First-principles data

ZnO (space group R$\bar{3}$m), fixed NiO cell / CHGNet 0.3.0 (machine-learned potential) / highest phonon frequency at q = 0 for the cell used in the calculation: 579.3 cm⁻¹